Calculated properties

Within PBE, a neutral Nb vacancy in Ta3Nb2C5 (C2/m) (30-atom cell, from the pure elements) (remark: doubtful: it includes the strain energy of another functional's geometry) is found to have a formation energy of 3.8 eV.
S3 Se1 Zn4 (P-43m) was studied in PBEsol+D3(BJ), where its v_L (polycrystal) equals 5.238 km/s, its polycrystalline shear wave velocity equals 2.713 km/s and its θ_D from the mean sound velocity equals 333.5 K.
A 2D sheet of Br2 Pb1 (P-3m1) (2L) was studied in r2SCAN, where its EA equals 4.1 eV.
Within PBE, neutral Zr on the Hf site in Hf2 O8 Ti1 Zr1 (I-42m) (24-atom supercell) is found to have an average outward movement of the atoms coordinating the defect site of 0.014 Å and a largest displacement of a host atom of 0.015 Å.
A neutral Cl vacancy in K2O6BrCl (R3m) (70-atom cell, from the pure elements) was studied in r²SCAN+rVV10 (remark: doubtful: it includes the strain energy of another functional's geometry), where its formation energy equals 1.9 eV.
Neutral S on the Se site in Mo1 Nb1 S2 Se2 (P-6m2) (24-atom supercell) was studied in GFN1-xTB (tight binding) (remark: doubtful: it relaxed to a cell whose proportions differ from the given one's by over 8%), where its density of states N(E) averaged over approximately E_F ± 0.4 eV equals 0.637 states/eV per atom.
the beta-Sn3N4(0001) surface (P63/m) (film thickness 8.6 Å) was studied in PBE+D3(BJ) (remark: doubtful: it includes the strain energy of another functional's geometry), where its surface energy γ equals 1.8 J/m^2.
Within PBE, Bi1 Mg14 Si1 (Amm2) is found to have a density of states N(E) averaged over approximately E_F ± 0.4 eV of 0.454 states/eV per atom.
Within r2SCAN, the Ge1 O4 Sn1(010) surface (Cmmm) (film thickness 13.1 Å) is found to have an ionization potential of 7.8 eV.
Al1 Ga3 N4 (Pm) was studied in PBE, where its lattice constant a equals 5.198 Å, its b equals 3.198 Å, its cell length c equals 5.537 Å, its ρ equals 5.272 g/cm3, its mean nearest-neighbor separation equals 1.936 Å and its ∠(a, c) of the conventional cell equals 90.05 degrees.
Within PBE, the Nb1 Ta1(010) surface (Cmmm) (film thickness 13.9 Å) (remark: doubtful: it includes the strain energy of another functional's geometry) is found to have a surface energy γ of 2.2 J/m^2.
Within r2SCAN, the Cd2 Pb3 Te5(100) surface (C2/m) (film thickness 6.4 Å) (remark: doubtful: it includes the strain energy of another functional's geometry) is found to have a surface energy γ of 0.5 J/m^2.
Cd4 Hg3 Te8 Zn1 (C2) was studied in PBEsol, where its ρ equals 6.623 g/cm3, its mean nearest-neighbor separation equals 2.756 Å, its lattice constant a equals 9.124 Å, its b equals 12.88 Å, its cell length c equals 9.122 Å and its ∠(a, c) of the conventional cell equals 90.00 degrees.
Al2 P1 Sb1 (Cm) was studied in PBE, where its highest Gamma-point phonon wavenumber of the calculated cell equals 405.4 1/cm.
the In2 Zn1(101) surface (I4/mcm) (film thickness 6.5 Å) was studied in LDA (remark: doubtful: it includes the strain energy of another functional's geometry), where its surface energy γ equals 0.8 J/m^2.
Within LDA, Al4 Mg1 O8 Zn1 (F-43m) (remark: doubtful: it includes the strain energy of another functional's geometry) is found to have a formation energy referenced to the Fd-3m phases of ZnAl2O4 and MgAl2O4 of -4.246 meV/atom.